First-principles data

baddeleyite-type hafnium oxide, Sn_Hf-C_O associate, O site with Hf coordination number 3 and average bond distance 2.08 Å, supercell moment 0 μB for charge +2, 1 μB for charge +1, metastable atomic arrangement for charge +2 / HSE06 (remark: one charge is never the lowest (negative U)) / (2+/+) double donor level above the valence band 2.30 eV / (2+/+) double donor level below the conduction band 3.42 eV
4H-silicon carbide, V_Si-S_C associate, most stable geometry for each charge state / r2SCAN (remark: the spin is unsure; its two charges lie on unlike sites or axes; not checked against measurements) / (0/-) acceptor level above the valence band 1.53 eV / shift per unit pressure of the (0/-1) defect level measured from the valence band edge, ET − EV 2 meV/GPa / pressure derivative of the (0/-1) level depth below the conduction-band minimum 1 meV/GPa
stibnite (antimony trisulfide), point defect B_Sb, Wyckoff position 4c, coordinated by 6 S at an average distance of 2.84 Å / r2SCAN+rVV10 with HSE06 band edges (remark: a lower state may be missing) / (0/2-) transition level above the valence band 1.45 eV / (0/2-) transition level below the conduction band 0.38 eV
rutile tin dioxide, point defect Os_Sn, total spin moment of 2 μB in the +2 charge state and 3 μB in the +1 charge state, with a metastable structure in the +2 charge state / HISS (remark: this method missed its lab check) / (2+/+) double donor level above the valence band 0.99 eV / (2+/+) double donor level below the conduction band 3.06 eV